DFT results

Task: estimate the DFT (r2SCAN) result for FeCo (space group P4mm, No. 99).
Answer: ρλ figure of merit along the worst transport axis 12.2 ×10⁻¹⁶ Ω m² and degree of spin polarization of the current 87 %